DFT results

| Compound | System | Method | Remark | Result |
|---|---|---|---|---|
| bare (100)-oriented silicon surface with asymmetric dimers in a primitive (2×2) pattern | Zr atom (bonded to 4 N, and to 2 Si of the surface) of intact adsorbed Zr(NMe2)4, surface coverage 0.85 nm⁻² | r2SCAN ΔSCF on r2SCAN+rVV10 geometries | not checked against measurements; less sure for a transition metal in a compound | initial-state part of the Zr 3d5/2 shift (relative to Zr bonded to 4 N in gaseous Zr(NMe2)4) 2.74 eV |
| hydroxylated (0001) slab of hexagonal La2O3 (OH coverage: 10.0 nm⁻²) | Zr atom (in C9H17N2Zr; bonded to 2 N and 5 C, and to 2 O of the surface) of the adsorbed product of the step O-H* + ZrCp(NMe2)3 → O-Zr(C5H5)(NMe2)2* + HNMe2, surface coverage 0.83 nm⁻² | r2SCAN ΔSCF on r2SCAN+rVV10 geometries | not checked against measurements; one of several forms of this termination; the surface is metastable, as it has a lower form; the product may have lower forms; less sure for a transition metal in a compound | initial-state part of the Zr 3d5/2 shift (relative to Zr bonded to 3 N and 5 C in gaseous ZrCp(NMe2)3) -0.24 eV |
| Ru(0001)-(1×1)-H with H in all fcc hollows | Zr atom (in C11H24N3Zr, which has no bond to the surface; bonded to 3 N and 5 C) of reacted ZrCp(NMe2)3 (turned into C11H24N3Zr (with H from the slab, with no bond to the surface)), surface coverage 0.99 nm⁻² | r2SCAN ΔSCF on r2SCAN+rVV10 geometries | not checked against measurements; other products may be lower; less sure for a transition metal in a compound | initial-state part of the Zr 3d5/2 shift (relative to Zr bonded to 3 N and 5 C in gaseous ZrCp(NMe2)3, after adding the adsorbate-free surface's work function) 2.82 eV |
| pristine (0001) facet of β-phase Si3N4 | Zr atom (bonded to 4 Cl, and to 3 N of the surface) of intact adsorbed ZrCl4, surface coverage 0.67 nm⁻² | r2SCAN ΔSCF on r2SCAN+rVV10 geometries | not checked against measurements; the surface is metastable, as it has a lower form; less sure for a transition metal in a compound | initial-state component of the Zr 3d5/2 binding energy shift with respect to Zr coordinated by 4 Cl atoms in gaseous ZrCl4 -0.08 eV |